Computed values

Compound; Space group; Case; Theory; Remark; Result
ilmenite-type zinc metagermanate; -; chromium substitutional on germanium (Cr_Ge), 1/8 substitution; DD-r²SCANH; doubtful: the run may have ended in a false, metastable or unconverged electronic or spin state; "computed widest gap near the Fermi level 3.831 eV; computed gap between filled and empty levels 0.000 eV"
Ag4Cu5; P3m1; Mg substituting for Ag (site 2 of 4), 6.25% Mg; r2SCAN; -; density of states within about 0.4 eV of the Fermi level 0.272 states/eV per atom
CrMoV₂ (110) surface; Fm3̄m; 8.4 Å thick; r2SCAN; -; "mean distance to the nearest neighbour 2.492 Å; distance between the film's outermost nuclei 6.376 Å; shortest distance between two atoms 2.469 Å"
hexagonal GaYO₃; P6₃cm; barium substitutional on yttrium (Ba_Y) (site 1 of 2), 1/6 substitution; LDA; -; "net spin moment of the cell 1 μB; largest spin moment on one atom 0.259 μB"
MnLiKCl₆; P312; -; EV93; doubtful; electron effective mass 6.75 electron masses
scandium dioxide (ScO₂); C2/m; phosphorus substitutional on oxygen (P_O) (next to 4 Sc), 1/16 substitution; HSE06; -; "computed widest gap near the Fermi level 1.942 eV; computed gap between filled and empty levels 1.942 eV; net spin moment of the cell 1 μB; largest spin moment on one atom 0.165 μB"
ordered HfSe₁.₅Te₀.₅; P2/m; neutral tellurium-on-selenium antisite defect (Te_Se) (site 3 of 3), 24-atom host supercell, chemical potentials taken from the elemental phases; r²SCAN+D3(BJ); -; formation energy 0.91 eV
Au₂ThSi₂ (100) surface; I4/mmm; 8.6 Å thick; PET-OMat-S (machine-learned potential); -; surface energy 1.08 J/m²
Al₂Cu₂Co; I4mm; -; MACE-MPA-0 (machine-learned potential); -; lowest optical phonon at the zone centre (negative if imaginary) 124.8 cm⁻¹
MgSiPAs; Cc; -; r2SCAN; -; hole mass (harmonic mean over directions) 0.318 m_e
FeCrY₂; R3m; nickel substitutional on chromium (Ni_Cr), 1/7 substitution; mBEEF; doubtful: it includes the strain energy of another functional's geometry; substitution energy -0.87 eV
Pd₃As; P1; phosphorus substitutional on arsenic (P_As), 1/8 substitution; r²SCAN-L; doubtful: it includes the strain energy of another functional's geometry; substitution energy -0.31 eV
rock salt hafnium carbide; -; gold substitutional on hafnium (Au_Hf), 1/16 substitution; HSE06; -; substitution energy 7.69 eV
CoFeCaC₂; I4̄m2; -; LDA; doubtful: it includes the strain energy of another functional's geometry; formation energy -0.26 eV per atom
Ga₂Y₃Ge₂; C2/m; -; HSE06; -; elastic Debye temperature 352.8 K
AlWNbTi (110) surface; P4mm; 6.9 Å thick; r2SCAN; -; computed band gap 0.00 eV